Calculations on NaPO3 (space group R3m) (lattice fixed to that of AgPO3) with rev-vdW-DF2 (remark: doubtful) yield an average distance from the Na site to its 3 nearest neighbors of 2.325 Å.